* Na2Al2SeS3 in C2, no. 5: DFT (r2SCAN) energy of formation -1.37 eV per atom
* Y3Pt2AuZn3 in P-62m: DFT (r2SCAN) (remark: metallic, and in good metals electrons carry most of the heat) bulk over shear modulus 3.09, longitudinal sound speed 3.93 km/s, transverse sound speed 1.87 km/s, mean sound speed 2.10 km/s, Debye temperature 232 K, minimum lattice thermal conductivity 0.58 W/(m K)
* Ba2InGa3Ge4 in P-4m2, no. 115: DFT (r2SCAN) mean interband ε2 from 800 to 2500 nm 21
* Rh5GeSi2 in Pbam: DFT (r2SCAN) mean Bader charge (Rh) -0.52 e, mean Bader charge (Ge) 0.55 e, mean Bader charge (Si) 1.02 e
* Y8RhPd2 in C2/m, no. 12: DFT (r2SCAN) (remark: metallic, and in good metals electrons carry most of the heat) bulk over shear modulus 2.84, longitudinal sound speed 3.84 km/s, transverse sound speed 1.88 km/s, mean sound speed 2.11 km/s, Debye temperature 212 K, minimum lattice thermal conductivity 0.48 W/(m K)
* Ti2IrAl3 in P63/mmc: DFT (r2SCAN) reflectance (450 nm) 47 %, reflectance (550 nm) 54 %, reflectance (633 nm) 59 %, reflectance (650 nm) 58 %
* Zr6RhGe2 in P-62m, no. 189: DFT (r2SCAN) bulk modulus 124 GPa
* Ti5Nb2Au in I4/mmm, no. 139: DFT (r2SCAN) largest spin moment within a sphere 1.00 μB
* LaMgSn in P4/nmm: DFT (r2SCAN) states at the Fermi level 0.36 per eV per atom
* Ba2Pt3Zn in Pmm2, no. 25: DFT (r2SCAN) electrons per atom (filled shells, Ba 5p) 6.0, band centre from the Fermi level (filled shells, Ba 5p) -13.53 eV, electrons per atom (filled shells, Pt 5d) 9.3, band centre from the Fermi level (filled shells, Pt 5d) -2.90 eV, electrons per atom (filled shells, Zn 3d) 10, band centre from the Fermi level (filled shells, Zn 3d) -7.36 eV
* Au11In9 in C2/m: DFT (r2SCAN) nearest neighbours (Au–In) 2.71 Å, nearest neighbours (Au–Au) 2.77 Å
* Sc2ZrTiN4 in P2/m, no. 10: DFT (r2SCAN) electrons per atom (filled shells, Sc 3d) 1.5, band centre from the Fermi level (filled shells, Sc 3d) -4.07 eV, electrons per atom (filled shells, Zr 4d) 2.3, band centre from the Fermi level (filled shells, Zr 4d) -4.61 eV, electrons per atom (filled shells, Ti 3d) 2.4, band centre from the Fermi level (filled shells, Ti 3d) -3.68 eV